Calculated properties

When NbTaY2O8 (#5) is calculated with r2SCAN, the mean interatomic distance between niobium and its 4 nearest neighbouring atoms is 1.890 Å and the mean interatomic distance between tantalum and its 4 nearest neighbouring atoms is 1.898 Å.